Computed values

According to DFT-PBE, ZrHO in F-43m, #216 has a formation energy referenced to the Fm-3m phases of ZrH2 and ZrO2 of 220.0 meV/atom.